Computed values

MACE-MPA-0+D3(BJ) (machine-learned potential) run on trigonal Ga4 S1 Se2 Te1 (P3m1) finished: elastic constant C44 = 9.90 GPa, Poisson's ratio (Hill average) = 0.270
DFT (PBEsol) run on cubic C1 Cr4 N3 (Pm-3m), external pressure of 7.5 GPa finished: elastic constant C44 = 96.47 GPa, Poisson's ratio (Hill average) = 0.314, longitudinal speed of sound in a polycrystal = 8.791 km/s, transverse speed of sound in a polycrystal = 4.577 km/s, elastic Debye temperature = 760.1 K
PET-OMat-S (machine-learned potential) run on La2ZnSiO6 (P4/mmm) finished: elastic constant C44 = 66.35 GPa, Poisson's ratio (Hill average) = 0.288, longitudinal speed of sound in a polycrystal = 6.465 km/s, transverse speed of sound in a polycrystal = 3.527 km/s, elastic Debye temperature = 518.1 K
MACE-MPA-0 (machine-learned potential) run on Na2MgPbO4 (I-4m2), at 3 GPa finished: elastic constant C44 = 62.71 GPa
DFT (PBEsol) run on gamma′-NbCo3 finished: elastic constant C44 = 177.6 GPa, Poisson's ratio (Hill average) = 0.269, longitudinal speed of sound in a polycrystal = 6.818 km/s, transverse speed of sound in a polycrystal = 3.831 km/s, elastic Debye temperature = 562.1 K
MACE-MPA-0 (machine-learned potential) run on hexagonal Al1 C1 In1 O1 (P63mc) finished: elastic constant C44 = 44.79 GPa, Poisson's ratio (Hill average) = 0.320, longitudinal speed of sound in a polycrystal = 6.795 km/s, transverse speed of sound in a polycrystal = 3.496 km/s, elastic Debye temperature = 495.3 K
MACE-MPA-0 (machine-learned potential) run on tetragonal Hf1 O6 Pb2 Zr1 (P4/mmm) finished: elastic constant C44 = 65.86 GPa, Poisson's ratio (Hill average) = 0.293, longitudinal speed of sound in a polycrystal = 5.548 km/s, transverse speed of sound in a polycrystal = 3.004 km/s, elastic Debye temperature = 408.1 K
EAM (force field) run on CoCu2 (P-3m1) finished: elastic constant C44 = 46.19 GPa, Poisson's ratio (Hill average) = 0.316, longitudinal speed of sound in a polycrystal = 4.838 km/s, transverse speed of sound in a polycrystal = 2.509 km/s, elastic Debye temperature = 369.4 K